First-principles data

Ba7Bi8TeCl40 in P2 was studied in HSEsol, where its magnetization M equals 0.00 μB/atom.

monoclinic Ba3La2GeS4 in Cm was studied in r2SCAN meta-GGA, where its magnetization M equals 0.00 μB/atom.

cubic Cs3BiO3 in P213 was studied in r2SCAN meta-GGA, where its magnetization M equals 0.00 μB/atom.

hexagonal CsZr2N3 in P63/mmc was studied in r2SCAN meta-GGA, where its magnetization M equals 0.00 μB/atom.